Calculated properties

Compound, Space group, System, Method, Result, lab value
GaAl₄N₂As₃, "I4̄m2, No. 119", -, r2SCAN, mass density 4.243 g/cc; mean NN distance 2.164 angstrom; a 3.666 angstrom; c-axis length 25.07 angstrom; mean Ga-site bond distance (CN = 4) 2.368 angstrom, -
TiRhCoGa, "F4̄3m, No. 216", -, PBEsol, mass density 8.930 g/cc; mean NN distance 2.565 angstrom; a 5.923 angstrom; mean Ga-site bond distance (CN = 8) 2.565 angstrom, -
Ir3Mg4, R-3m, -, PBEsol, mass density 9.935 g/cc; mean NN distance 2.609 angstrom; a 4.483 angstrom; c-axis length 19.41 angstrom; d_avg (Mg site to first-shell neighbours) 2.908 angstrom, -
La₄GePTe₂, "Imma, No. 74", "Imma configuration, 46% heteroatomic pairs", r2SCAN, mass density 5.952 g/cc; mean NN distance 3.111 angstrom; a 8.954 angstrom; b-axis length 8.985 angstrom; c-axis length 12.68 angstrom, -
magnesium orthostannate, "I4̄2d, No. 122", -, PBEsol, mass density 4.157 g/cc; mean NN distance 1.968 angstrom; a 7.286 angstrom; c-axis length 6.962 angstrom; mean Sn-site bond distance (CN = 4) 1.968 angstrom, Mg2SnO4 (Fd-3m): density = 4.74 g/cm³
SrPdNiBiSb, "P4/nmm, No. 129", -, r2SCAN, mass density 8.476 g/cc; mean NN distance 2.758 angstrom; a 4.693 angstrom; c-axis length 10.38 angstrom; mean Pd-site bond distance (CN = 4) 2.728 angstrom, -
CsRbK4I6, C2/m, -, HSE06, mass density 3.220 g/cc; mean NN distance 3.612 angstrom; a 26.91 angstrom; b-axis length 5.161 angstrom; c-axis length 8.946 angstrom; conventional-cell β 109.4 deg, -
Ru4Zn3Sn, I4/mmm, -, r2SCAN, mass density 10.54 g/cc; mean NN distance 2.604 angstrom; a 4.324 angstrom; c-axis length 12.11 angstrom; mean Ru-site bond distance (CN = 14) 2.815 angstrom, -